DFT results

AlB2 [P6/mmm], Au substituting for Al, 6.25% Au / GGA-PBEsol / DOS within ~0.4 eV of EF: 0.141 states/eV per atom
TaW3Mo2 [#123] / mBEEF / DOS within ~0.4 eV of EF: 0.450 states/eV per atom
Pt2Pd3Cu [#123], (110)-oriented surface, 5.8 Å thick / vdW-DF3-opt2 / DOS within ~0.2 eV of EF: 1.609 states/eV per atom
Sc2Se2Te [#71], Bi_Te, site fraction 1/9 / HSE / energy of substitution: 2.11 eV
NaTlCl4 [I41/a] / TM / E_form: -1.17 eV atom⁻¹
orthorhombic BaVS3, (010)-oriented surface, 17.1 Å thick / CHGNet 0.3.0 (machine-learned potential) / surface energy: 0.09 J/m^2
TlPdF3 [#221], V_Pd^{0}, 40 atoms/cell / r2SCAN+SOC / DOS within ~0.4 eV of EF: 0.220 states/eV per atom
V3MnGa2C2 [#156], Ni_Mn, site fraction 1/4 / r2SCAN+rVV10 (remark: doubtful: it includes the strain energy of another functional's geometry) / energy of substitution: 0.76 eV
Sn8Si7C [#1], V_Si^{0} (site 3 of 7), 32-atom supercell, elemental reference states / PET-OMat-S (machine-learned potential) / formation enthalpy: -0.02 eV
SrB2MnO6 [#148], Mn_Sr^{0}, 40 atoms/cell / rVV10 / net μ_spin per cell: 17 μ_B / maximum local spin moment: 4.532 μ_B
Sc5RhGa4 [#123] / HSE (remark: doubtful) / DOS within ~0.2 eV of EF: 0.332 states/eV per atom
NbS2 [#187], two-dimensional structure, 1 monolayer / vdW-DF-C09 / cleaving energy: 0.58 J/m^2
ZrTa3C4 [#139], Zr_Ta^{0} (site 2 of 2), 40-atom supercell, elemental reference states / WC (remark: doubtful: it includes the strain energy of another functional's geometry) / formation enthalpy: -0.80 eV
La2Al2Se [#166] / r²SCAN / E_form: -1.24 eV atom⁻¹
Ti4Pd4Zn [I4/mmm] / DFT-LDA / DOS within ~0.2 eV of EF: 0.935 states/eV per atom
Fe2AlB2 [#65], Mn_Fe, site fraction 1/10 / r²SCAN (remark: doubtful) / energy of substitution: -0.07 eV